- hydroxylated β-Ga2O3(010), with 5.8 terminal OH and 5.8 bridging OH per nm², reaction O-Sn(tBu)(NMe2)2* + H2O → O-Sn(tBu)(NMe2)(OH)* + HNMe2 (co-reactant's ligand exchange; following O-H* + Sn(tBu)(NMe2)3 → O-Sn(tBu)(NMe2)2* + HNMe2; the grafted Sn is bonded to one O and one OH of the surface), 1.37 nm² cell: r²SCAN+rVV10 length of the new Sn-O bond in the product 2.01 Å, length of the new H-O bond in the product 0.97 Å